First-principles data

Q: What does r2SCAN meta-GGA give for RbPbIF2 (Cmcm, orthorhombic)?
A: The mean Bader basin volume V_Bader of Rb is 25.9 Å³, the mean Bader basin volume V_Bader of Pb is 24.9 Å³, the mean Bader basin volume V_Bader of I is 51.3 Å³ and the mean Bader basin volume V_Bader of F is 15.7 Å³.

Q: What does r2SCAN meta-GGA give for Fe2B (Fddd)?
A: The mean Bader basin volume V_Bader of Fe is 9.7 Å³ and the mean Bader basin volume V_Bader of B is 8.1 Å³.

Task: estimate the r2SCAN meta-GGA result for ZrTi5Fe6 (Cmmm, orthorhombic).
Answer: mean Bader basin volume V_Bader of Zr 12.7 Å³, mean Bader basin volume V_Bader of Ti 9.6 Å³ and mean Bader basin volume V_Bader of Fe 16.3 Å³

Task: estimate the r2SCAN meta-GGA result for TaFeSi2 (Immm, orthorhombic).
Answer: mean Bader basin volume V_Bader of Ta 13.6 Å³, mean Bader basin volume V_Bader of Fe 11.3 Å³ and mean Bader basin volume V_Bader of Si 13.4 Å³

Q: What does r2SCAN meta-GGA give for Ac3Pa2N5S2 (I4/mmm)?
A: The mean Bader basin volume V_Bader of Ac is 24.0 Å³, the mean Bader basin volume V_Bader of Pa is 15.9 Å³, the mean Bader basin volume V_Bader of N is 15.7 Å³ and the mean Bader basin volume V_Bader of S is 29.6 Å³.

Q: What does r2SCAN meta-GGA give for LaMgPd2Ga (I-4m2, tetragonal)?
A: The mean Bader basin volume V_Bader of La is 22.7 Å³, the mean Bader basin volume V_Bader of Mg is 6.3 Å³, the mean Bader basin volume V_Bader of Pd is 26.8 Å³ and the mean Bader basin volume V_Bader of Ga is 19.7 Å³.

Q: What does r2SCAN meta-GGA give for CaPd4 (I4/m, tetragonal)?
A: The mean Bader basin volume V_Bader of Ca is 11.3 Å³ and the mean Bader basin volume V_Bader of Pd is 18.0 Å³.

Task: estimate the r2SCAN+rVV10 result for TcIBr3 (Cc, monoclinic).
Answer: mean Bader basin volume V_Bader of Tc 14.4 Å³, mean Bader basin volume V_Bader of I 42.1 Å³ and mean Bader basin volume V_Bader of Br 32.7 Å³

Task: estimate the r2SCAN meta-GGA result for Li3YSc2Se6 (C2/m, monoclinic).
Answer: mean Bader basin volume V_Bader of Li 4.0 Å³, mean Bader basin volume V_Bader of Y 14.7 Å³, mean Bader basin volume V_Bader of Sc 10.8 Å³ and mean Bader basin volume V_Bader of Se 35.0 Å³

Task: estimate the r2SCAN meta-GGA result for Zr4IrPd3 (Pm, monoclinic).
Answer: mean Bader basin volume V_Bader of Zr 14.3 Å³, mean Bader basin volume V_Bader of Ir 25.8 Å³ and mean Bader basin volume V_Bader of Pd 22.6 Å³

Q: What does r2SCAN meta-GGA give for La3Fe2Si4 (C2/m, monoclinic)?
A: The mean Bader basin volume V_Bader of La is 22.6 Å³, the mean Bader basin volume V_Bader of Fe is 15.4 Å³ and the mean Bader basin volume V_Bader of Si is 23.0 Å³.

Task: estimate the r2SCAN meta-GGA result for Y3Al5S12 (Ia-3d).
Answer: mean Bader basin volume V_Bader of Y 14.7 Å³, mean Bader basin volume V_Bader of Al 4.9 Å³ and mean Bader basin volume V_Bader of S 28.5 Å³

Q: What does r2SCAN meta-GGA give for Pr3Si6N11 (P4bm, tetragonal)?
A: The mean Bader basin volume V_Bader of Pr is 17.7 Å³, the mean Bader basin volume V_Bader of Si is 3.2 Å³ and the mean Bader basin volume V_Bader of N is 16.1 Å³.

Task: estimate the r2SCAN meta-GGA result for ZnSnP2O7 (P-1, triclinic).
Answer: mean Bader basin volume V_Bader of Zn 11.6 Å³, mean Bader basin volume V_Bader of Sn 22.2 Å³, mean Bader basin volume V_Bader of P 2.8 Å³ and mean Bader basin volume V_Bader of O 16.5 Å³

Task: estimate the r2SCAN+rVV10 result for RbMnUTe3 (P21/m).
Answer: mean Bader basin volume V_Bader of Rb 29.2 Å³, mean Bader basin volume V_Bader of Mn 16.0 Å³, mean Bader basin volume V_Bader of U 24.0 Å³ and mean Bader basin volume V_Bader of Te 47.8 Å³

Q: What does r2SCAN+U give for Ag2Cu2F5 (Imma, orthorhombic)?
A: The mean Bader basin volume V_Bader of Ag is 17.6 Å³, the mean Bader basin volume V_Bader of Cu is 10.4 Å³ and the mean Bader basin volume V_Bader of F is 11.7 Å³.

Task: estimate the r2SCAN meta-GGA result for MnFe5Al4 (Pmm2, orthorhombic).
Answer: mean Bader basin volume V_Bader of Mn 12.6 Å³, mean Bader basin volume V_Bader of Fe 15.4 Å³ and mean Bader basin volume V_Bader of Al 9.7 Å³

Task: estimate the r2SCAN meta-GGA result for Pd2PtP (Pnma, orthorhombic).
Answer: mean Bader basin volume V_Bader of Pd 15.0 Å³, mean Bader basin volume V_Bader of Pt 18.1 Å³ and mean Bader basin volume V_Bader of P 11.3 Å³

Task: estimate the r2SCAN+U result for SrLaTiO4 (Aem2).
Answer: mean Bader basin volume V_Bader of Sr 16.4 Å³, mean Bader basin volume V_Bader of La 18.8 Å³, mean Bader basin volume V_Bader of Ti 7.6 Å³ and mean Bader basin volume V_Bader of O 13.8 Å³

Task: estimate the r2SCAN meta-GGA result for ordered ScGa0.2Al0.8 (P4/mmm, tetragonal).
Answer: mean Bader basin volume V_Bader of Sc 12.5 Å³, mean Bader basin volume V_Bader of Ga 25.3 Å³ and mean Bader basin volume V_Bader of Al 25.6 Å³

Q: What does r2SCAN+U give for KCrAs2O7 (P-1, triclinic)?
A: The mean Bader basin volume V_Bader of K is 20.5 Å³, the mean Bader basin volume V_Bader of Cr is 7.7 Å³, the mean Bader basin volume V_Bader of As is 7.8 Å³ and the mean Bader basin volume V_Bader of O is 15.5 Å³.

Task: estimate the r2SCAN meta-GGA result for CaAsP (C2, monoclinic).
Answer: mean Bader basin volume V_Bader of Ca 14.5 Å³, mean Bader basin volume V_Bader of As 27.7 Å³ and mean Bader basin volume V_Bader of P 26.5 Å³

Q: What does r2SCAN+U+rVV10 give for Na3Tl3CoBr8 (R-3m, rhombohedral)?
A: The mean Bader basin volume V_Bader of Na is 9.6 Å³, the mean Bader basin volume V_Bader of Tl is 32.3 Å³, the mean Bader basin volume V_Bader of Co is 12.1 Å³ and the mean Bader basin volume V_Bader of Br is 38.4 Å³.

Task: estimate the r2SCAN meta-GGA result for Ca4Ag2Au5 (P2/m, monoclinic).
Answer: mean Bader basin volume V_Bader of Ca 13.9 Å³, mean Bader basin volume V_Bader of Ag 26.0 Å³ and mean Bader basin volume V_Bader of Au 29.7 Å³

Q: What does r2SCAN+rVV10 give for NbOCl2 (C2/m)?
A: The mean Bader basin volume V_Bader of Nb is 11.2 Å³, the mean Bader basin volume V_Bader of O is 14.4 Å³ and the mean Bader basin volume V_Bader of Cl is 27.2 Å³.

Q: What does r2SCAN+U give for ZnMnP2O7 (P21/c)?
A: The mean Bader basin volume V_Bader of Zn is 10.0 Å³, the mean Bader basin volume V_Bader of Mn is 10.4 Å³, the mean Bader basin volume V_Bader of P is 2.7 Å³ and the mean Bader basin volume V_Bader of O is 14.2 Å³.

Task: estimate the r2SCAN meta-GGA result for Y3Pt4Ga7 (C2/m, monoclinic).
Answer: mean Bader basin volume V_Bader of Y 15.0 Å³, mean Bader basin volume V_Bader of Pt 24.9 Å³ and mean Bader basin volume V_Bader of Ga 15.7 Å³

Task: estimate the r2SCAN+rVV10 result for C10H10BrO5P (P-1, triclinic).
Answer: mean Bader basin volume V_Bader of C 10.2 Å³, mean Bader basin volume V_Bader of H 4.4 Å³, mean Bader basin volume V_Bader of P 3.6 Å³, mean Bader basin volume V_Bader of O 16.7 Å³ and mean Bader basin volume V_Bader of Br 34.9 Å³

Q: What does r2SCAN meta-GGA give for Mn3Au5 (P4/mmm)?
A: The mean Bader basin volume V_Bader of Mn is 11.1 Å³ and the mean Bader basin volume V_Bader of Au is 20.0 Å³.

Q: What does r2SCAN+rVV10 give for RbLiThS3 (Cmcm, orthorhombic)?
A: The mean Bader basin volume V_Bader of Rb is 28.2 Å³, the mean Bader basin volume V_Bader of Li is 3.4 Å³, the mean Bader basin volume V_Bader of Th is 21.0 Å³ and the mean Bader basin volume V_Bader of S is 35.4 Å³.

Task: estimate the r2SCAN+rVV10 result for C9H14EuN3O10S3 (P-1, triclinic).
Answer: mean Bader basin volume V_Bader of N 14.7 Å³, mean Bader basin volume V_Bader of H 3.4 Å³, mean Bader basin volume V_Bader of Eu 14.5 Å³, mean Bader basin volume V_Bader of C 6.6 Å³, mean Bader basin volume V_Bader of O 16.3 Å³ and mean Bader basin volume V_Bader of S 24.9 Å³

Task: estimate the r2SCAN meta-GGA result for Na2MgCl4 (Pbam).
Answer: mean Bader basin volume V_Bader of Na 9.5 Å³, mean Bader basin volume V_Bader of Mg 5.6 Å³ and mean Bader basin volume V_Bader of Cl 32.2 Å³